DFT results

ZnAlAsS (R3m) (-2.4% biaxial strain in the (0001) plane) was studied in HSE06, where its calculated Eg equals 2.3 eV.

Within revM11, B2NP (P3m1) is found to have a calculated minimum vertical band gap of 6.668 eV.

LiAlI4 (I-4) was studied in rVV10 (remark: doubtful: it includes the strain energy of another functional's geometry), where its ΔEf equals -1.2 eV/atom.

Mo2NiSi2 (P4/mbm) was studied in r²SCAN, where its ΔEf equals -0.3 eV/atom.

Al2SeSCl2 (P-1) was studied in rVV10 (remark: doubtful), where its CBM effective mass equals 0.46 m_e.

VFeP (P63/mmc) was studied in OFR2, where its mean density of states in a window of roughly ±0.2 eV centred on EF equals 1.081 states/eV per atom.

SiGe3 (I-42d) was studied in SevenNet-l3i5 (machine-learned potential), where its volume per atom equals 23 Å3/atom.

TiHfSb (I4/mmm) (at the lattice parameters of TiTaSb) was studied in vdW-DF3-opt2, where its mean density of states in a window of roughly ±0.2 eV centred on EF equals 0.997 states/eV per atom.

Within PBEsol, Ge4Se3S (Cm) is found to have a lowest optical phonon frequency at Γ (imaginary shown as negative) of 32.46 cm^-1.

Within OFR2, PtPdNi2Si2 (P4mm) (-1.6% uniaxial strain along [001]) is found to have a calculated Eg of 0.0 eV.

Within HLE17, SrSnP2O8 (C2/m) is found to have a calculated minimum vertical band gap of 4.462 eV.

V2Co3Al (P4/mmm) was studied in PET-OMat-S (machine-learned potential), where its single-crystal elastic constant C44 equals 111.9 GPa, its Poisson's ratio from the Hill-averaged bulk and shear moduli equals 0.283, its polycrystalline P-wave velocity equals 6.566 km s⁻¹, its polycrystalline transverse sound velocity equals 3.612 km s⁻¹ and its Debye temperature derived from elastic moduli equals 523.0 K.

Within PBEsol, BaSrSe2O8 (R-3) is found to have a Debye temperature derived from elastic moduli of 269.9 K.

Within MACE-MPA-0 (machine-learned potential), Pb2Hg2ZnS5 (I-4m2) (remark: without LO-TO splitting) is found to have a highest Γ-point phonon frequency of 250 cm^-1.

Within HSE06, MgWPt2 (P4/mmm) is found to have a mean density of states in a window of roughly ±0.2 eV centred on EF of 0.430 states/eV per atom.

NbIrCo4 (F-43m) was studied in r²SCAN, where its volume per atom equals 12 Å3/atom.